Simulation summary

r²SCAN+D3(BJ)-ATM gives Ga5PAs3Sb in R3m a heat of formation of -0.4 eV per atom.

rSCAN gives AlMg$_3$Y$_4$ in P4/mmm a heat of formation of -0.2 eV per atom.

r²SCAN+D3(BJ)-ATM gives MgAl2SnO6 in R3 (remark: doubtful: it includes the strain energy of another functional's geometry) a heat of formation of -2.8 eV per atom.

HSE06+D3(BJ) predicts that BiSbSe$_3$ in Pmn2$_1$ has a heat of formation of -0.3 eV per atom.

PET-OMAD-S (machine-learned potential) gives AlAs$_4$GaIn$_4$Sb$_2$ in P1 a heat of formation of -0.2 eV per atom.

r²SCAN-L gives Mo$_2$Te$_8$TiW in Pmm2 (remark: doubtful: it includes the strain energy of another functional's geometry) a heat of formation of -0.3 eV per atom.

BLYP gives HfO$_8$P$_2$Sr in P$\bar{3}$ a heat of formation of -2.9 eV per atom.

r²SCAN predicts that Pt$_2$Sc$_3$ in P$\bar{3}$m1 has a heat of formation of -1.2 eV per atom.

SevenNet-l3i5 (machine-learned potential) predicts that cubic antiperovskite Sr3SiO in Pm-3m has a heat of formation of -1.3 eV per atom.

HSE gives ScRhAu4 in C2/m (remark: doubtful: it includes the strain energy of another functional's geometry) a heat of formation of -0.4 eV per atom.

r²SCAN+D3(BJ)-ATM gives AlInScY in P4mm a heat of formation of -0.5 eV per atom.

GGA-PBEsol predicts that CaCu$_2$Zn$_3$ in P6/mmm has a heat of formation of -0.2 eV per atom.

r²SCAN gives La$_2$Na$_2$SSe$_3$ in Cm a heat of formation of -2.1 eV per atom.

rev-vdW-DF2 predicts that HfPt$_2$S$_6$ in R$\bar{3}$ has a heat of formation of -0.9 eV per atom.

SCAN+rVV10 gives Cu2Ga2TeSe3 in C2 (remark: doubtful: it includes the strain energy of another functional's geometry) a heat of formation of -0.4 eV per atom.

PET-OMat-S (machine-learned potential) predicts that Al$_3$MoNi$_2$ in P4/mmm has a heat of formation of -0.5 eV per atom.

r²SCAN predicts that CaCd2As2 in I4/mmm has a heat of formation of -0.5 eV per atom.

MS-PBEl predicts that In$_4$O$_8$Sn in C2/m (remark: doubtful: it includes the strain energy of another functional's geometry) has a heat of formation of -1.5 eV per atom.

GGA-PBEsol gives AgPdSi$_2$Sr in I$\bar{4}$m2 a heat of formation of -0.6 eV per atom.

optB88-vdW predicts that Li2Ga2STe3 in C2 (remark: doubtful: it includes the strain energy of another functional's geometry) has a heat of formation of -0.8 eV per atom.

LDA predicts that AsBIn$_3$Sb$_3$ in R3m (remark: doubtful: it includes the strain energy of another functional's geometry) has a heat of formation of 0.2 eV per atom.

SCAN gives Ti4C2SbP in P-6m2 a heat of formation of -1.0 eV per atom.

r²SCAN gives PRbZn in P$\bar{6}$m2 a heat of formation of -0.5 eV per atom.

rev-vdW-DF2 gives Cd$_2$S$_3$Sn in Immm a heat of formation of -0.6 eV per atom.